Task: estimate the DFT-PBE result for a neutral Zr vacancy (V_Zr) in ordered Zr0.25Ti0.75Si (Pm) (32-atom simulation cell).
Answer: density of electronic states g(E) within roughly 0.4 eV on either side of the Fermi level 0.502 states/eV per atom

Task: estimate the DFT-PBEsol result for a (100) film of Ni2MnGa (about 8 Å thick ({110} on the underlying tetragonal axes), with Re for the outermost Mn).
Answer: density of electronic states g(E) within roughly 0.2 eV on either side of the Fermi level 1.022 states/eV per atom, degree of spin polarisation around E_F 14.45 % and largest local spin magnetic moment μ_spin 3.059 μB

Task: estimate the rev-vdW-DF2 result for an isolated sheet of CrPS4 (C2/m) (2-layer).
Answer: ionisation energy 5.84 eV

Task: estimate the DFT-PBEsol result for a neutral C vacancy (V_C) in Zr2CS MAX phase (32-atom simulation cell) (remark: doubtful).
Answer: density of electronic states g(E) within roughly 0.4 eV on either side of the Fermi level 0.331 states/eV per atom

Q: What does DFT-HSE06 give for a (010)-oriented surface of ordered GeS0.5Te0.5 (Cm) (8.1-Å-thick slab)?
A: The electron affinity is 3.85 eV.

Q: What does DFT-r2SCAN give for a (010)-oriented surface of NaCdSb (Pnma) (4.7-Å-thick slab)?
A: The electron affinity is 3.04 eV.

Task: estimate the rev-vdW-DF2 result for a sheet of SnGeSSe (Pmc21) (1 layer).
Answer: mean NN distance 2.556 Å, vertical height h between the lowest and highest atoms 2.781 Å, unit-cell parameter a 3.939 Å and lattice parameter b 4.474 Å

Task: estimate the DFT (LDA) result for a neutral Sb vacancy (V_Sb) (site 1 of 2) in SnGeSb2Te5 (Cm) (vs. pure elements, 36 atoms/cell) (remark: doubtful: it includes the strain energy of another functional's geometry).
Answer: formation energy E_f 1.32 eV

Q: What does DFT-PBEsol give for LuVSe4 (I41/amd)?
A: The D_calc is 5.785 g/cm^3, the mean NN distance is 2.344 Å, the unit-cell parameter a is 9.162 Å, the c is 7.412 Å and the average distance from Lu to its 8 nearest neighbors is 2.892 Å.

Q: What does revPBE give for a (100)-oriented surface of Ga3PAsSb (Imm2) (8.1-Å-thick slab)?
A: The ionisation energy is 4.56 eV.

Q: What does DFT-PBEsol give for ordered Ge0.5Si0.5C (P3m1)?
A: The unit-cell parameter a is 3.147 Å, the c is 5.179 Å, the D_calc is 4.665 g/cm^3, the mean NN distance is 1.909 Å and the average distance from Ge to its 4 nearest neighbors is 1.957 Å.

Q: What does DFT-r2SCAN give for Si on the Al site (Si_Al) (next to 5 Al and 6 Cu) in η2-AlCu (substituted fraction x = 1/15)?
A: The density of electronic states g(E) within roughly 0.4 eV on either side of the Fermi level is 0.205 states/eV per atom.

Task: estimate the DFT-PBEsol result for AuNiPdSn (P3m1).
Answer: formation energy -0.07 eV atom⁻¹

Experimentally, BaSe (cubic, Fm-3m) has an electron affinity of 0.95 eV (298 K).
Task: estimate the PBE+D3 result for a (110)-oriented surface of NaCl-type BaSe (9.4-Å-thick slab).
Answer: electron affinity 2.03 eV

Task: estimate the DFT-PBEsol result for the (100) surface of TaNbSb2 (Imm2) (3.7 Å film).
Answer: surface energy per unit area 1.50 J/m²

Task: estimate the DFT-PBE result for Sn on the Bi site (Sn_Bi) in Au4PbBi (I-4m2) (1-in-4 doping, with -0.8% equibiaxial strain parallel to (001)).
Answer: density of electronic states g(E) within roughly 0.4 eV on either side of the Fermi level 0.340 states/eV per atom